When ordered Ge0.5Si0.5O2 (I-4) is calculated with r2SCAN meta-GGA, the band edge's slope at 300 K (conduction edge at a fixed lattice) is -0.54 meV/K, the band edge's zero point shift (conduction edge at a fixed lattice) is -248 meV and the band edge's shift at 300 K (conduction edge at a fixed lattice) is -350 meV.
When Sr2SnS4 (Ama2) is calculated with r2SCAN meta-GGA, the band edge's slope at 300 K (valence edge at a fixed lattice) is 0.54 meV/K, the band edge's zero point shift (valence edge at a fixed lattice) is 111 meV and the band edge's shift at 300 K (valence edge at a fixed lattice) is 227 meV.
When ordered CdTe0.75Se0.25 (Pmm2) is calculated with r2SCAN meta-GGA, the band edge's slope at 300 K (valence edge at a fixed lattice) is 0.18 meV/K, the band edge's zero point shift (valence edge at a fixed lattice) is 24 meV and the band edge's shift at 300 K (valence edge at a fixed lattice) is 68 meV.